Ta3NbPt (space group No. 8); r²SCAN; mean distance from Ta to its 14 nearest neighbours 3.015 Å; mean distance from Nb to its 14 nearest neighbours 3.015 Å
Hf2TaSn (space group No. 40); r²SCAN; mean distance from Ta to its 14 nearest neighbours 3.172 Å
Ti3TaNb2W3Al3 (space group Cmm2); r²SCAN; mean distance from Ta to its 14 nearest neighbours 2.967 Å